Calculated properties

1. loss of one H atom from adsorbed CH3C(CH)CH3 to the Ru(10-11) surface, leaving CH3C(C)CH3* and H*: optB88-vdW//rev-vdW-DF2 (remark: not checked against measurements) ΔrE for separately adsorbed species -0.54 eV
2. elementary step CH3CH2OH* + Br* → CH3CH2O* + HBr* on Mo(110): RPBE//rev-vdW-DF2 (remark: not checked against measurements) ΔrE for separately adsorbed species 1.08 eV